First-principles data

Formula  Method  Interface energy [J/m²]
Cu/H-terminated diamond (001) metal-semiconductor junction  r²SCAN  1.77
ScB₂/GaN (101̄0) metal-semiconductor junction  r²SCAN  0.24